According to DFT-r2SCAN, Ac4N2S3 (C2/m, no. 12) has a density of 6.74 g/cm3, a decomposition energy (negative if stable) of 14 meV per atom and a cohesive energy of 5.71 eV per atom.

At the DFT-r2SCAN level, Tl2MnS6 (R-3) shows a density of 5.45 g/cm3 and a cohesive energy of 3.17 eV per atom.

According to r²SCAN+rVV10, OS2SnTh (Cmcm, no. 63) has a density of 7.10 g/cm3 and a cohesive energy of 5.98 eV per atom.

At the r²SCAN+rVV10 level, BrISc (P21/m, no. 11) shows a density of 4.49 g/cm3, a decomposition energy (negative if stable) of 1 meV per atom and a cohesive energy of 3.92 eV per atom.